Computed values

At the r²SCAN with the coupling to phonons level, Ca2AgAl7 (P4mm, #99) shows an electronic specific heat coefficient γ calculated with r2SCAN of 6.18 mJ/(mol K²).